According to DFT (LDA), the IrRhZnSi(110) surface (No. 216) (6.3 Å thick film) (remark: doubtful) has a D(E) averaged from about 0.2 eV below to about 0.2 eV above E_F of 0.484 states/eV per atom.
According to DFT (r2SCAN), a slab model of the (110) surface of Mg3RhCu2 (about 9 Å thick, with silver in place of the outermost magnesium) (remark: doubtful) has a D(E) averaged from about 0.2 eV below to about 0.2 eV above E_F of 0.370 states/eV per atom.
At the DFT (LDA) level, the (010) surface of Rh2CuAl8 (C2/m) (6.8 Å film) shows a D(E) averaged from about 0.2 eV below to about 0.2 eV above E_F of 0.514 states/eV per atom.
According to DFT (PBEsol), the (100) surface of Sn5As4P (I4/mmm) (4.0 Å film) (remark: doubtful) has a D(E) averaged from about 0.2 eV below to about 0.2 eV above E_F of 0.440 states/eV per atom.
At the rMS-RPBEl level, Lu2Au2In (No. 127) (remark: doubtful) shows a D(E) averaged from about 0.2 eV below to about 0.2 eV above E_F of 0.540 states/eV per atom.
According to DFT (LDA), the Ir2Si(001) surface (No. 62) (11.5 Å thick film) has a D(E) averaged from about 0.2 eV below to about 0.2 eV above E_F of 0.642 states/eV per atom.
According to DFT (PBEsol), the Mo2AsS2(110) surface (No. 11) (11.2 Å thick film) has a D(E) averaged from about 0.2 eV below to about 0.2 eV above E_F of 0.533 states/eV per atom.
According to r²SCAN+rVV10, the La3NiSn(10-10) surface (No. 194) (12.8 Å thick film) has a D(E) averaged from about 0.2 eV below to about 0.2 eV above E_F of 1.038 states/eV per atom.
According to DFT (r2SCAN), a slab model of the (001) surface of SrIr4Ga2Ge4 (thickness ≈ 9 Å, indices referred to the ordered cell, Sn substituted for the outermost Ge) (remark: doubtful) has a D(E) averaged from about 0.2 eV below to about 0.2 eV above E_F of 0.313 states/eV per atom.
At the hybrid DFT (HSE06) level, the Ti5Zn4Al(101) surface (No. 123) (8.3 Å thick film) shows a D(E) averaged from about 0.2 eV below to about 0.2 eV above E_F of 0.362 states/eV per atom, a spin polarisation of the electronic states near the Fermi level of 4.59 % and a maximum spin magnetic moment on a single atom of 1.488 Bohr magnetons.
According to rMS-RPBEl, La3GaO (P4/mmm) has a D(E) averaged from about 0.2 eV below to about 0.2 eV above E_F of 0.915 states/eV per atom.
At the DFT (PBEsol) level, Rh2ZnB (No. 63) shows a D(E) averaged from about 0.2 eV below to about 0.2 eV above E_F of 0.350 states/eV per atom, a G_H of 89.04 GPa, an aggregate Young's modulus Y (VRH) of 236.6 GPa, a Poisson's ratio ν_H in the Hill approximation of 0.329, a v_L (polycrystal) of 5.896 km/s and a speed of sound (shear waves, polycrystal) of 2.979 km/s.
According to HSEsol, TiRhP (No. 189) has a D(E) averaged from about 0.2 eV below to about 0.2 eV above E_F of 0.312 states/eV per atom.
At the SCAN+rVV10 level, the ordered Si0.5Sn0.5(001) surface (No. 199) (14.3 Å slab, dangling bonds saturated with H) shows a D(E) averaged from about 0.2 eV below to about 0.2 eV above E_F of 0.158 states/eV per atom.
At the DFT (r2SCAN) level, the Ba3Ga2(110) surface (No. 15) (18.4 Å thick film) shows a D(E) averaged from about 0.2 eV below to about 0.2 eV above E_F of 0.705 states/eV per atom.
At the BLYP level, the Hf5Mn4Ga(110) surface (No. 123) (4.5 Å thick film) shows a D(E) averaged from about 0.2 eV below to about 0.2 eV above E_F of 1.192 states/eV per atom, a spin polarisation of the electronic states near the Fermi level of -33.09 % and a maximum spin magnetic moment on a single atom of 2.470 Bohr magnetons.
At the DFT (PBEsol) level, the MnRhAs(11-20) surface (No. 186) (8.1 Å thick film) shows a D(E) averaged from about 0.2 eV below to about 0.2 eV above E_F of 0.585 states/eV per atom, a spin polarisation of the electronic states near the Fermi level of 1.76 % and a maximum spin magnetic moment on a single atom of 3.642 Bohr magnetons.
At the DFT (r2SCAN) level, the BaAg3In(100) surface (No. 107) (10.0 Å thick film) shows a D(E) averaged from about 0.2 eV below to about 0.2 eV above E_F of 0.376 states/eV per atom.
At the DFT (r2SCAN) level, the AgIn4(001) surface (No. 87) (9.8 Å thick film) (remark: doubtful: the cells may differ in a second way, such as a distortion that only some of them made, so their differences needn't come from the stated change) shows a D(E) averaged from about 0.2 eV below to about 0.2 eV above E_F of 0.369 states/eV per atom.
At the DFT (PBEsol) level, the TiCu3Al2(10-10) surface (No. 194) (10.6 Å thick film) shows a D(E) averaged from about 0.2 eV below to about 0.2 eV above E_F of 0.618 states/eV per atom.
At the hybrid DFT (HSE06) level, the MgTaNi2(110) surface (No. 123) (8.7 Å thick film) shows a D(E) averaged from about 0.2 eV below to about 0.2 eV above E_F of 0.363 states/eV per atom.
According to DFT (PBEsol), the Ti2Au2C(11-20) surface (No. 166) (10.6 Å thick film) has a D(E) averaged from about 0.2 eV below to about 0.2 eV above E_F of 0.645 states/eV per atom.
At the DFT (LDA) level, the Al2C(11-20) surface (No. 164) (4.6 Å thick film) shows a D(E) averaged from about 0.2 eV below to about 0.2 eV above E_F of 0.429 states/eV per atom.
At the DFT (r2SCAN) level, MgHfNiCu (No. 216) shows a D(E) averaged from about 0.2 eV below to about 0.2 eV above E_F of 0.651 states/eV per atom and a Fermi-surface average of v_F of 4.684 10⁵ m/s.